Calculated properties

Compound, Symmetry, System, Theory, Calculated band gap [eV]
ZnPt2In, Pmm2, -, r²SCAN+SOC, 0.0
caesium lead bromide, Cmcm, -, PBEsol, 2.6
antiperovskite Sc3InN, -, -3% strain applied along the [111] axis, HISS, 0.0
CSi3Ge4, P3m1, -, PBEsol+SOC, 0.0